Simulation summary

According to r2SCAN, orthorhombic CaGaB3O7 in Cmme (evaluated at temperature T = 300 K) has a lattice thermal conductivity κL in the a direction of 7.4 W/(m·K), a lattice thermal conductivity along the b axis of 9.7 W/(m·K) and a LTC along the c-axis of 7.2 W/(m·K).
According to r²SCAN+U, tetragonal Ba3Mn2O6 in I4/mmm (remark: without LO-TO splitting) has a highest optical phonon frequency at Γ of 518 cm-1.
At the r²SCAN + spin-orbit coupling level, WAlB in Cmcm (remark: The undoped crystal's own electrons and holes change the coefficient by 10 μV/K or more up to 10²¹ per cm³ at 300 K, up to 10²¹ at 600 K and up to 10²¹ at 900 K, and the second set's often at heavier doping and lower temperature too. Those values, of which some even have their sign reversed, hang on the overlap, and on giving electrons and holes the same relaxation time. r2SCAN can close a real gap. HSE06 gives these bands no gap) shows an intrinsic carrier conc. (T = 300 K) of 1.4e+21 cm⁻³, an intrinsic carrier conc. (T = 600 K) of 1.5e+21 cm⁻³ and an intrinsic carrier conc. (T = 900 K) of 1.7e+21 cm⁻³.
According to r2SCAN, Zr3O3N2 in Cm (remark: signs depend on the cell's orientation) has a piezoelectric coefficient d31 of -0.3 pC/N, a piezoelectric coefficient d32 of 0.1 pC/N, a piezoelectric coefficient d33 of 0.9 pC/N and a piezoelectric coefficient d35 of -0.1 pC/N.
At the r2SCAN level, monoclinic La3BiO3 in C2/m (evaluated at temperature T = 600 K) shows a frequency at 50% cumulative lattice thermal conductivity for 100 nm grains of 45 cm-1 and a frequency at 90% cumulative lattice thermal conductivity for 100 nm grains of 151 cm-1.
According to r²SCAN + spin-orbit coupling, mobile electrons in triclinic NaLa(SO4)2 in P-1 (remark: The electrons are so heavy that they may hop rather than move in bands, which the calculation assumes) has a S at carrier concentration 1e+18 cm⁻³ and T = 300 K of -867 μV/K, a S at carrier concentration 1e+19 cm⁻³ and T = 300 K of -669 μV/K, a S at carrier concentration 1e+20 cm⁻³ and T = 300 K of -470 μV/K and a S at carrier concentration 1e+21 cm⁻³ and T = 300 K of -271 μV/K.
According to r²SCAN+rVV10, tetragonal AgIn2AsTe2 in I-4m2 (remark: without LO-TO splitting) has a highest optical phonon frequency at Γ of 208 cm-1.
According to HSE06 + spin-orbit coupling, p-type conduction in trigonal CaPdSeO6 in P312 has a S at carrier concentration 1e+18 cm⁻³ and T = 300 K of 662 μV/K, a S at carrier concentration 1e+19 cm⁻³ and T = 300 K of 465 μV/K, a S at carrier concentration 1e+20 cm⁻³ and T = 300 K of 273 μV/K and a S at carrier concentration 1e+21 cm⁻³ and T = 300 K of 125 μV/K.
According to r2SCAN, hexagonal Ni6BP2 in P-62m has a ħΩ_p of 3.8 eV, a Fermi-surface rms of the electron group velocity of 0.51 ×10⁶ m/s, an electron–phonon coupling-weighted log-average phonon energy ħω_log of 21 meV, a root-mean-square phonon energy ħω_2 weighted by electron–phonon coupling of 29 meV, a λ⟨ω²⟩ of 130 meV² and a phonon energy at which the cumulative electron-phonon coupling λ(ω) reaches half its total of 22 meV.
According to HSE06 + spin-orbit coupling, holes in Ba2OTe in P4/nmm has a S at carrier concentration 1e+18 cm⁻³ and T = 300 K of 548 μV/K, a S at carrier concentration 1e+19 cm⁻³ and T = 300 K of 352 μV/K, a S at carrier concentration 1e+20 cm⁻³ and T = 300 K of 172 μV/K and a S at carrier concentration 1e+21 cm⁻³ and T = 300 K of 52 μV/K.
At the r2SCAN level, BaTaAsO6 in P312 shows a clamped-ion dielectric permittivity ε(∞) of 3.59, a lattice contribution to the permittivity ε_latt of 10.1, a refraction index of 1.90, a Δn of 0.219, a below-gap reflectance of 0.096 and an electronic polarizability of 14.6 Å³ per formula unit.
At the r²SCAN+rVV10 level, Ga2GeTe in I-42d (remark: without LO-TO splitting) shows a highest optical phonon frequency at Γ of 296 cm-1.
According to r²SCAN+rVV10, PtS2 in P63mc has a phonon cutoff frequency of 357 cm-1, a phonon band centre of 253 cm-1, a ΘD from the first moment of the phonon DOS of 486 K, a width of the widest forbidden frequency range between phonon bands of 79 cm-1, a phonon zero-point energy EZP of 47.1 meV atom⁻¹ and a cv at 298 K of 0.252 J/(g K).
At the r2SCAN level, tetragonal AgCuGa2Se4 in I-4 shows an isotropic average of the static dielectric tensor of 11.5, an average polar phonon energy of 28 meV and a mean phonon frequency of 18 meV.
According to r²SCAN + spin-orbit coupling, CaSn2Se3 in Immm (remark: The undoped crystal's own electrons and holes change the coefficient by 10 μV/K or more up to 10¹⁹ per cm³ at 900 K, and the second set's often at heavier doping and lower temperature too. Those values hang on the gap, and on giving electrons and holes the same relaxation time. r2SCAN usually makes a gap too narrow. HSE06 gives these bands a gap of 0.72 eV) has an undoped Seebeck coefficient at room temperature of 110 μV/K, an undoped Seebeck coefficient at 600 K of 41 μV/K and an undoped Seebeck coefficient at 900 K of 20 μV/K.
At the r2SCAN level, tetragonal Nb2Ir2GaSb in I-42d (evaluated at temperature T = 300 K) shows a grain-interior phonon thermal conductivity parallel to a at 100 nm grain size of 10 W/(m·K), a phonon thermal conductivity in the b direction inside one 100 nm grain of 10 W/(m·K) and a lattice thermal conductivity along the c axis within a single 100 nm grain of 8.7 W/(m·K).
At the r2SCAN level, tetragonal LaCoNiAs2 in P4/nmm shows an electrical resistivity at 300 K of 37.0 μΩ cm.
At the r2SCAN level, chalcopyrite InGaP2 in I-42d shows a phonon cutoff frequency of 385 cm-1, a highest LO phonon frequency at Γ of 385 cm-1, a phonon band centre of 227 cm-1, a ΘD from the first moment of the phonon DOS of 436 K, a width of the widest forbidden frequency range between phonon bands of 84 cm-1 and a phonon zero-point energy EZP of 42.3 meV atom⁻¹. As measured, Ga0.5In0.5P (R3m) has a zone-centre LO phonon of 360 cm⁻¹ (film, InP-like LO mode, spontaneously ordered alloy, approximate, Raman scattering).
According to r²SCAN+rVV10, BiGaS3 in Ama2 has a volume of 25.6 A^3/atom.
At the r2SCAN level, orthorhombic CsGeB3O7 in Pna21 shows a frequency of the most intense Raman mode of 426 cm-1, an integrated intensity of the strongest Raman line as a percentage of the total of 17, an absolute Raman efficiency of the dominant peak of 26 ×10⁻⁹ per cm per sr, a spectrally integrated Raman efficiency (all bands) of 150 ×10⁻⁹ per cm per sr and an average electronic contribution to the dielectric constant of 2.52.
According to r2SCAN, ZB InP (remark: signs depend on the cell's orientation) has a second-order NLO tensor element d14 of 73.6 pm/V.
At the r²SCAN and r²SCAN+rVV10 level, tetragonal Cs2YbCl4 in I4/mmm shows a clamped-ion dielectric permittivity ε(∞) of 2.86, a lattice contribution to the permittivity ε_latt of 4.59, a refraction index of 1.69, a Δn of 0.056, a below-gap reflectance of 0.066 and an electronic polarizability of 22.2 Å³ per formula unit.
According to r2SCAN, Na3AlF6 in P21/c has a square root of the per-axis mean-square displacement (MSD) of Na at 0 K of 0.066 angstrom, a square root of the per-axis mean-square displacement (MSD) of Al at 0 K of 0.046 angstrom and a square root of the per-axis mean-square displacement (MSD) of F at 0 K of 0.065 angstrom.
According to r²SCAN+rVV10, monoclinic BaSrAs4 in Pm has a Ba-projected ⟨ωph⟩ of 93 cm-1, a Sr-projected ⟨ωph⟩ of 116 cm-1 and an As-projected ⟨ωph⟩ of 139 cm-1.